DFT results

formula  system  theory  remark  result
bare TiN(100) surface  reaction RuCp2 → C10H9Ru* + H* (by C-H scission, on the surface's metal atoms; RuCp2 = bis(cyclopentadienyl)ruthenium) at a full inhibitor layer of aniline (bound by aniline → C6H6N* + ½ H2; 4.5 per nm²), 1.78 nm² slab cell, gas phase at 10 Pa  transition-state theory on rev-vdW-DF2//r²SCAN+rVV10  not checked against measurements; from a constrained structure, not a true saddle; with estimated vibrations  log10 of the reaction probability per collision (250 °C) -36.0
pristine Mo(110)  reaction MoCl5 → MoCl4* + Cl* at a full inhibitor layer of aniline (bound by aniline → C6H6N* + ½ H2; 2.6 per nm²), less one molecule per cell,, 1.54 nm² slab cell, gas phase at 10 Pa  transition-state theory on r²SCAN+rVV10  not checked against measurements; an upper limit; with estimated vibrations  log10 of the reaction probability per collision (400 °C) 0.0
pristine W(110)  reaction Hf(NO3)4 → HfN3O10* + O* + NO* (in which further bonds part too), 1.13 nm² slab cell, gas phase at 10 Pa  transition-state theory on rev-vdW-DF2//r²SCAN+rVV10  this method missed its lab check on sticking probabilities; a lower, reacted state exists; an upper limit; no saddle was found  log10 of the reaction probability per collision (250 °C) 0.0
bare Ru(0001)  reaction [C4H10O3P]H* + MoCl5 → [C4H10O3P]MoCl4* + HCl at a full inhibitor layer of butylphosphonic acid (bound by BuPO3H2 → PC4H10O3* + ½ H2; 5.7 per nm²), 1.57 nm² cell, gas at 10 Pa  transition-state theory on rev-vdW-DF2//r²SCAN+rVV10  not checked against measurements; each molecule is taken to wait as the bound ion; from a constrained structure, not a true saddle; the reference layer relaxed to a lower form; with estimated vibrations  log10 of the reaction probability per collision (400 °C) -27.2